First-principles data

r²SCAN run on NbGa3 (I4/mmm) finished: average QTAIM charge of Nb = 0.68 e, average QTAIM charge of Ga = -0.23 e
r²SCAN+rVV10 run on TcCl4F (P-1) finished: average QTAIM charge of Tc = 1.97 e, average QTAIM charge of Cl = -0.32 e, average QTAIM charge of F = -0.68 e
r²SCAN run on Y2Ni3GaSn4 (P-4m2) finished: average QTAIM charge of Y = 1.69 e, average QTAIM charge of Ni = -0.68 e, average QTAIM charge of Ga = -0.08 e, average QTAIM charge of Sn = -0.32 e
r²SCAN run on Ti3Mn4Al (P4/mmm) finished: average QTAIM charge of Ti = 1.05 e, average QTAIM charge of Mn = -0.88 e, average QTAIM charge of Al = 0.38 e
r²SCAN run on V2Ni3Rh4 (C2/m) finished: average QTAIM charge of V = 1.25 e, average QTAIM charge of Ni = -0.08 e, average QTAIM charge of Rh = -0.56 e
r²SCAN run on Hf2GaAl5 (Pbam) finished: average QTAIM charge of Hf = 0.79 e, average QTAIM charge of Ga = -0.99 e, average QTAIM charge of Al = -0.12 e
r²SCAN run on SrZn2Al4 (Cmmm) finished: average QTAIM charge of Sr = 1.33 e, average QTAIM charge of Zn = -1.07 e, average QTAIM charge of Al = 0.20 e
r²SCAN run on BaSc2As2O (P4/mmm) finished: average QTAIM charge of Ba = 1.41 e, average QTAIM charge of Sc = 1.72 e, average QTAIM charge of As = -1.71 e, average QTAIM charge of O = -1.44 e
r²SCAN run on Sc2MnB6 (Pbam) finished: average QTAIM charge of Sc = 1.63 e, average QTAIM charge of Mn = 0.63 e, average QTAIM charge of B = -0.65 e
r²SCAN+rVV10 run on In8Te12S3 (C2/c) finished: average QTAIM charge of In = 0.95 e, average QTAIM charge of Te = -0.38 e, average QTAIM charge of S = -0.99 e
r²SCAN+rVV10 run on Hg3GaBr (C2) finished: average QTAIM charge of Hg = -0.02 e, average QTAIM charge of Ga = 0.63 e, average QTAIM charge of Br = -0.58 e
r²SCAN run on La2Mn2Si2C (C2/m) finished: average QTAIM charge of La = 1.52 e, average QTAIM charge of Mn = 0.41 e, average QTAIM charge of Si = -1.16 e, average QTAIM charge of C = -1.53 e
r²SCAN run on Ni6S5 (Cmc21) finished: average QTAIM charge of Ni = 0.52 e, average QTAIM charge of S = -0.62 e
r²SCAN+U run on Ag5V12O32 (Cm) finished: average QTAIM charge of Ag = 0.85 e, average QTAIM charge of V = 2.31 e, average QTAIM charge of O = -1.00 e
r²SCAN run on Li2SrHfF8 (I-4) finished: average QTAIM charge of Li = 0.92 e, average QTAIM charge of Sr = 1.73 e, average QTAIM charge of Hf = 2.94 e, average QTAIM charge of F = -0.81 e
r²SCAN+rVV10 run on Rb3ZrS3 (C2/m) finished: average QTAIM charge of Rb = 0.80 e, average QTAIM charge of Zr = 1.73 e, average QTAIM charge of S = -1.38 e
r²SCAN run on TiMo3N4 (Pm-3m) finished: average QTAIM charge of Ti = 1.83 e, average QTAIM charge of Mo = 1.62 e, average QTAIM charge of N = -1.67 e
r²SCAN+rVV10 run on C12H18NiO4 (P-1) finished: average QTAIM charge of Ni = 1.13 e, average QTAIM charge of H = 0.04 e, average QTAIM charge of C = 0.23 e, average QTAIM charge of O = -1.16 e
r²SCAN run on Tl3ThF7 (Cmcm) finished: average QTAIM charge of Tl = 0.85 e, average QTAIM charge of Th = 3.05 e, average QTAIM charge of F = -0.80 e
r²SCAN+rVV10 run on Sn2Sb (I4/mmm) finished: average QTAIM charge of Sn = 0.19 e, average QTAIM charge of Sb = -0.39 e
r²SCAN run on BaMo2H8 (Cm) finished: average QTAIM charge of Ba = 1.50 e, average QTAIM charge of Mo = 0.97 e, average QTAIM charge of H = -0.43 e
r²SCAN run on Ir2Zn2B (Cmcm) finished: average QTAIM charge of Ir = -0.63 e, average QTAIM charge of Zn = 0.50 e, average QTAIM charge of B = 0.25 e
r²SCAN run on YTaIr2Sb2 (Pmn21) finished: average QTAIM charge of Y = 1.69 e, average QTAIM charge of Ta = 1.57 e, average QTAIM charge of Ir = -1.60 e, average QTAIM charge of Sb = -0.03 e
r²SCAN+U run on double perovskite Y2CoMnO6 finished: average QTAIM charge of Y = 2.25 e, average QTAIM charge of Co = 1.40 e, average QTAIM charge of Mn = 1.97 e, average QTAIM charge of O = -1.31 e
r²SCAN+rVV10 run on Ni2IrSe6 (C2/m) finished: average QTAIM charge of Ni = 0.48 e, average QTAIM charge of Ir = 0.25 e, average QTAIM charge of Se = -0.20 e
r²SCAN+U run on Pu2O5 (C2/c) finished: average QTAIM charge of Pu = 2.60 e, average QTAIM charge of O = -1.04 e
r²SCAN run on Y2AuZn16 (R3m) finished: average QTAIM charge of Y = 1.64 e, average QTAIM charge of Au = -1.00 e, average QTAIM charge of Zn = -0.14 e
r²SCAN run on HfZrO4 (HZO) (Cmmm) finished: average QTAIM charge of Hf = 2.75 e, average QTAIM charge of Zr = 2.71 e, average QTAIM charge of O = -1.37 e
r²SCAN+rVV10 run on AsTe2 (C2/m) finished: average QTAIM charge of As = 0.14 e, average QTAIM charge of Te = -0.07 e
r²SCAN run on KReO4 (potassium perrhenate) (I41/a) finished: average QTAIM charge of K = 0.90 e, average QTAIM charge of Re = 2.95 e, average QTAIM charge of O = -0.96 e
r²SCAN run on MnCoSi2 (P4/mmm) finished: average QTAIM charge of Mn = -0.21 e, average QTAIM charge of Co = -0.64 e, average QTAIM charge of Si = 0.43 e
r²SCAN run on SrLa2Mg9 (R-3m) finished: average QTAIM charge of Sr = 1.28 e, average QTAIM charge of La = 0.82 e, average QTAIM charge of Mg = -0.32 e